Q: What does r²SCAN+rVV10 give for the (011) surface of Ba2SiSe4 (P21/m) (ending in Ba over 2 Se)?
A: The mean in-plane tensile surface stress is 0.3 N/m.